Crystal & Case & Method & Remark & ε(+1/0) − E$_{VBM}$, a-InGaZnO$_4$ [eV] \\
\hline
substitutional N on the O site near the a-SiO$_2$/a-InGaZnO$_4$ interface, model 2 & z = 1.5 Å into amorphous InGaZnO$_4$, with z = 0 at interface 1 & DFT-r2SCAN & one site in one model; the glass itself may hold the carrier; the same calculation in HSE06 missed its lab check & 0.96 \\